DFT results

When O on N's site next to a vacancy of N in β-Si3N4 (P63/m) (charge -1, Cs symmetry) is calculated with RPBE at r²SCAN's lattice, the mean separation of the defect's oxygen atom from 2 neighbouring silicon atoms is 1.661 angstrom.
We ran RPBE at r²SCAN's lattice on F on C's site next to interstitial O in 4H-SiC (P63mc) (4H polytype, charge +1, Cs symmetry) and found that its mean separation of the defect's oxygen atom from 2 neighbouring silicon atoms is 1.647 angstrom and its mean separation of the defect's fluorine atom from 2 neighbouring silicon atoms is 1.766 angstrom.